Co at the Σ9 (114)[1-10] symmetric tilt grain boundary in bcc W, substituting for W, 1.17 solute atoms per nm² by r²SCAN → minimum Co-W distance 2.48 Å, Co solute Bader net charge -0.59 e, expansion normal to the boundary relative to the clean boundary -0.10 Å